r²SCAN predicts that Cl-for-Co substitution at the coincidence-site-lattice interface of CoSi2(111) (Si-terminated) and Ru(0001) (substitution at the Co site under greatest compression, one solute per 0.86 nm², 7:13 surface-cell ratio, relative rotation 5.2°, Ru under 2% and 2% strain) (remark: not checked against measurements; an idealized interface, with no sites tried inside the Ru; the solute relaxes over 1 Å off that site) has a segregation energy relative to a substitutional site in bulk CoSi2 (negative = favorable segregation) of 0.32 eV.

r²SCAN gives Cu_Si at the CoSi2(111) (Si-terminated)/TaN(0001) (WC-type, N-terminated) coincidence interface (substituting for Si 2.5 Å from the interface plane, one solute atom per 0.86 nm², matched at 7:12 surface cells, rotated by 10.9°, TaN strained by -2.2% and -2.2%) (remark: not checked against measurements; an idealized interface, with no sites tried inside the TaN; a lower structure may exist; the clean interface may be only metastable) a segregation energy relative to a substitutional site in bulk CoSi2 (negative = favorable segregation) of -0.78 eV.